RbHf₂N₃ [No. 139] was studied in DD-r2SCANH with spin-orbit coupling, where its DD-r²SCANH Eg(min. direct) − Eg(fundamental) equals 0.00 eV.
Within DFT (r2SCAN), rhombohedral SrUO₄ (temperature: 300) is found to have a lattice thermal conductivity along the most conductive direction at 300 K (BTE, r2SCAN) of 8.44 W m⁻¹ K⁻¹, a κL (avg., isotopically pure, 300 K, r2SCAN-BTE) of 8.39 W m⁻¹ K⁻¹, a 4ph scattering rate Γ_4ph normalised by the total rate for heat-carrying modes at 300 K (BTE with r2SCAN force constants) of 4 % and a Λ50 at 300 K (phonon BTE, r2SCAN) of 20.9 nm.
Ba₂PdO₄ [No. 139] was studied in DFT (r2SCAN) (remark: the magnetic order is undecided), where its net magnetic moment μ equals 0.02 Bohr magnetons per atom.
Within DFT (r2SCAN), Zn₂NBr [No. 46] is found to have a density ρ of 5.14 g cm⁻³ and an atomization energy per atom of 2.74 eV/atom.